Simulation summary

Compound & Space group & Case & Theory & Calculated band gap [eV] & observed \\
\hline
tetragonal In3RuFe2 & No. 123 & - & DFT-HSE06 & 0.0 & - \\
MgPt6Ga & P4/mmm & - & DFT-r2SCAN & 0.0 & - \\
rhombohedral ordered Ge0.8Sn0.2 & No. 160 & - & optB88-vdW & 0.0 & - \\
orthorhombic PdPtRhSc & No. 47 & - & DFT (LDA) & 0.0 & - \\
orthorhombic InSe & No. 58 & on the lattice of InS & DFT-HSE06 & 1.4 & unstrained InSe (hexagonal): band gap 1.32 eV (30 K) \\
orthorhombic ordered KTa0.5Nb0.5O3 & No. 44 & - & DD-r²SCANH+SOC & 4.1 & KTa0.5Nb0.5O3 (alloy): band gap 3.6 eV \\
CsRbMg2Bi2 & P4mm & - & DFT-HSE06 & 0.9 & - \\
monoclinic Sn2Pb3CdS6 & No. 6 & - & SOGGA & 0.0 & - \\
orthorhombic SiTeS & No. 24 & - & GLLB-SC & 2.3 & - \\
orthorhombic Mo4CoNb & No. 35 & - & DFT-r2SCAN & 0.0 & - \\
InAlN2 & R-3m & - & MN15-L & 2.4 & Al0.5In0.5N (alloy, wurtzite, P63mc): optical gap 2.56 eV (film, sputtered on sapphire, degenerate n-type 10^20-10^21 cm-3, Burstein-Moss shifted) \\
ilmenite-type TiMgO3 & - & - & N12 & 3.5 & band gap 3.7 eV (geikielite) \\
Ga5P3Sb2 & R3m & - & optB88-vdW & 0.0 & - \\
trigonal In6P3AsSb2 & No. 156 & - & r²SCAN+SOC & 0.0 & - \\
Ag2Te & Cmcm & - & DFT-HSE06 & 1.2 & Ag2Te (α, monoclinic, P21/c): band gap 0.1 eV \\
hexagonal TiZnO3 & - & +2.4% biaxial strain in the (0001) plane & DFT-r2SCAN & 3.4 & unstrained TiZnO3 (R-3): band gap 3.1 eV \\
orthorhombic VGaO4 & No. 63 & - & SCAN+rVV10 & 3.5 & - \\
tetragonal AgAcOSe & No. 129 & - & DFT-HSE06 & 2.0 & - \\
2H-WTe2 & - & - & CAM-B3LYP & 3.5 & WTe2 (1T', 6-layer polytype): band gap 0.06 eV (quantum spin Hall monolayer on bilayer graphene/6H-SiC, scanning tunneling spectroscopy) \\
tetragonal CdCsSb & No. 129 & on the lattice of CsCdAs & r²SCAN+SOC & 0.0 & - \\
GaAlN2 & Pmmn & - & DFT-HSE06 & 3.5 & - \\
monoclinic Cu3SrBa2O6 & No. 12 & - & DFT-HSE06 & 0.0 & - \\
tetragonal SnCdSe2 & No. 123 & on the lattice of CdPbSe2 & vdW-DF2 & 0.0 & - \\
tetragonal GaCo2Y3 & No. 123 & -1.5% biaxial strain in the (001) plane & DFT-HSE06 & 0.0 & - \\